Computed values

## As2 La6 Sb3 Te1 (C2/m), neutral As-site vacancy, 36-atom cell
r²SCAN results
mean outward NN displacement Δr around the defect: 0.110 Å
maximum change in position of a host atom: 0.139 Å

## Co8 Nb3 Ta1 (P3m1), neutral Co-site vacancy (site 1 of 4), 36-atom cell
r²SCAN results
mean outward NN displacement Δr around the defect: -0.057 Å
maximum change in position of a host atom: 0.059 Å

## Mg3 Pb4 S7 (R-3m), neutral Pb-site vacancy (site 2 of 2), 42-atom cell
r²SCAN results
mean outward NN displacement Δr around the defect: 0.051 Å
maximum change in position of a host atom: 0.136 Å

## Mg4 Sr1 Zn1 (Pmma), neutral Zn-site vacancy, 48-atom cell
r²SCAN results
mean outward NN displacement Δr around the defect: -0.016 Å
maximum change in position of a host atom: 0.240 Å

## Fe2 Ru1 Zr3 (P4/mmm), neutral Ru-site vacancy, 24-atom cell
GGA-PBEsol results
mean outward NN displacement Δr around the defect: -0.033 Å
maximum change in position of a host atom: 0.058 Å

## Al1 Mg1 Rh2 (P4/mmm), neutral Rh-on-Mg antisite, 32-atom cell
r²SCAN results
mean outward NN displacement Δr around the defect: -0.019 Å
maximum change in position of a host atom: 0.028 Å

## Bi2 Sc3 Se1 (C2/m), neutral Bi-site vacancy (site 3 of 3), 36-atom cell
r²SCAN results
mean outward NN displacement Δr around the defect: 0.045 Å
maximum change in position of a host atom: 0.108 Å

## Sc5Al3N8 (P4mm), neutral Sc vacancy (site 3 of 4), 32-atom cell
r²SCAN results
mean outward NN displacement Δr around the defect: 0.051 Å
maximum change in position of a host atom: 0.125 Å

## Pt3 Sn2 (Cmcm), neutral Sn-site vacancy (8-fold site), 30-atom cell
r²SCAN results
mean outward NN displacement Δr around the defect: -0.035 Å
maximum change in position of a host atom: 0.095 Å

## Nb1 Si2 Ti1 Y2 (P-4m2), neutral Si-site vacancy, 24-atom cell
r²SCAN results
mean outward NN displacement Δr around the defect: 0.011 Å
maximum change in position of a host atom: 0.040 Å

## Au1 Hf3 N1 (Pm-3m), neutral Au-site vacancy, 40-atom cell
r²SCAN results
mean outward NN displacement Δr around the defect: -0.005 Å
maximum change in position of a host atom: 0.007 Å

## Nb14 Sn1 Ta1 (P4/mmm), neutral Nb-site vacancy (site 1 of 5), 32-atom cell
r²SCAN results
mean outward NN displacement Δr around the defect: -0.089 Å
maximum change in position of a host atom: 0.090 Å

## Al3 Ir2 La1 (Cmcm), neutral Ir-on-Al antisite (5-fold site), 24-atom cell
r²SCAN results
mean outward NN displacement Δr around the defect: -0.009 Å
maximum change in position of a host atom: 0.160 Å

## Ag7 Al1 (P-1), neutral Ag-site vacancy (site 4 of 4), 24-atom cell
r²SCAN results
mean outward NN displacement Δr around the defect: -0.037 Å
maximum change in position of a host atom: 0.101 Å

## Al5 Ga2 In1 P8 (Pm), neutral Al-on-Ga antisite (site 1 of 2), 32-atom cell
r²SCAN results
mean outward NN displacement Δr around the defect: 0.001 Å
maximum change in position of a host atom: 0.007 Å

## Cd3 Hg3 Se1 Te5 (P1), neutral Cd-site vacancy (site 3 of 3), 24-atom cell
r²SCAN results
mean outward NN displacement Δr around the defect: -0.245 Å
maximum change in position of a host atom: 0.331 Å

## Ag2 Cd1 S2 Se2 Sn1 (C2), neutral Ag-site vacancy, 32-atom cell
r²SCAN results
mean outward NN displacement Δr around the defect: -0.162 Å
maximum change in position of a host atom: 0.213 Å

## Ga2Al2PAs3 (Fmm2), neutral Al vacancy, 40-atom cell
r²SCAN results
mean outward NN displacement Δr around the defect: -0.169 Å
maximum change in position of a host atom: 0.248 Å

## Ge1 La8 S3 Te4 (R-3m), neutral La-site vacancy (next to 1 Ge, 2 S and 3 Te), 32-atom cell
r²SCAN results
mean outward NN displacement Δr around the defect: 0.021 Å
maximum change in position of a host atom: 0.124 Å

## Re1 S8 V1 W2 (Pmm2), neutral vanadium-on-W antisite (site 1 of 2), 24-atom cell
r²SCAN+D3(BJ) results
mean outward NN displacement Δr around the defect: -0.054 Å
maximum change in position of a host atom: 0.055 Å

## C1 Mo1 N2 Nb2 (P3m1), neutral C-site vacancy, 24-atom cell
r²SCAN results
mean outward NN displacement Δr around the defect: 0.011 Å
maximum change in position of a host atom: 0.048 Å

## Zr8N7 (C2/m), neutral N vacancy (site 2 of 4), 30-atom cell
r²SCAN results
mean outward NN displacement Δr around the defect: 0.049 Å
maximum change in position of a host atom: 0.057 Å

## Ni1 Rh3 (I4/mmm), neutral Ni-site vacancy, 32-atom cell
r²SCAN results
mean outward NN displacement Δr around the defect: -0.014 Å
maximum change in position of a host atom: 0.018 Å

## Co2 Fe9 Pt1 (P4/mmm), neutral Pt-on-Fe antisite (next to 4 Co and 10 Fe), 24-atom cell
r²SCAN results
remark: doubtful: the result may have an error that comes from the set-up or the analysis
mean outward NN displacement Δr around the defect: 0.030 Å

## H1 In1 S1 (P-1), neutral H-site vacancy, 24-atom cell
rVV10 results
mean outward NN displacement Δr around the defect: -0.329 Å
maximum change in position of a host atom: 0.329 Å

## Hf2ZrPd9 (P4/mmm), neutral Pd vacancy (site 4 of 4), 24-atom cell
r²SCAN results
mean outward NN displacement Δr around the defect: -0.024 Å
maximum change in position of a host atom: 0.074 Å

## Mo1 Rh1 Ru1 W1 (Pmmm), neutral Ru-on-W antisite, 32-atom cell
r²SCAN results
mean outward NN displacement Δr around the defect: -0.027 Å
maximum change in position of a host atom: 0.053 Å

## Mo4 S4 Se3 Te1 (Cm), neutral Te-on-Mo antisite (site 1 of 4), 24-atom cell
r²SCAN+D3(BJ) results
mean outward NN displacement Δr around the defect: 0.125 Å
maximum change in position of a host atom: 0.145 Å

## Cd1 Pb2 Se2 Te1 (P-3m1), neutral Cd-on-Pb antisite, 24-atom cell
r²SCAN results
mean outward NN displacement Δr around the defect: -0.130 Å
maximum change in position of a host atom: 0.187 Å

## Ge6 S1 Se3 Te2 (P1), neutral Ge-on-Se antisite (site 1 of 3), 36-atom cell
GGA-PBEsol results
mean outward NN displacement Δr around the defect: -0.070 Å
maximum change in position of a host atom: 0.131 Å

## Pd9 V2 Y1 (P4/mmm), neutral vanadium-on-Pd antisite (site 3 of 4), 24-atom cell
GGA-PBEsol results
remark: doubtful: the cell, or its vacuum, may be too small for this result
mean outward NN displacement Δr around the defect: -0.025 Å

## Zn4SSe3 (I-42m), neutral Se-on-S antisite, 32-atom cell
r²SCAN results
mean outward NN displacement Δr around the defect: 0.085 Å
maximum change in position of a host atom: 0.086 Å